Computed values

Compound & Space group & Case & Functional & Remark & Result \\
\hline
ZrAuCu(100) slab & I4mm, tetragonal & 8.5 Å film & HSE & - & density of states within about 0.2 eV of the Fermi energy 0.397 states/eV per atom \\
Ni9Al2Si & P4/mmm & - & TASK & - & density of states within about 0.4 eV of the Fermi energy 0.935 states/eV per atom \\
InAl4As3Sb2 & Imm2 & (100) surface, 8.4 Å film & r²SCAN & - & E$_{vac}$ − E$_{VBM}$ 5.1 eV \\
SrAuBi$_{2}$ & - & film, in (100) orientation,, about 7 Å thick (on the ordered crystal's own axes), with Ba for the outermost Sr & r²SCAN & doubtful & density of states within about 0.2 eV of the Fermi energy 0.583 states/eV per atom \\